Simulation summary

ZnSr₄ (Cmcm) by DFT (r2SCAN) -> computed energy gap 0.00 eV
TaB (Cmcm) by DFT (PBEsol) -> total magnetic moment per atom 0.00 μB/atom
rock salt SrTe (Fm3̄m) by the RPA on formation and cohesion (on r2SCAN's orbitals) -> E_f (RPA) -2.02 eV atom⁻¹, E_coh (RPA) 3.90 eV atom⁻¹; vs experiment: cohesive energy 165 kcal/mol, or 3.58 eV per atom
wurtzite-derived BeSiN₂ by r2SCAN+rVV10 -> total magnetic moment per atom 0.00 μB/atom